crystal & case & method & mean in-plane Young's modulus of the sheet [N/m] \\
\hline
SiGe3C4 & sheet & PET-MAD-S 1.6 (machine-learned potential) & 149.5 \\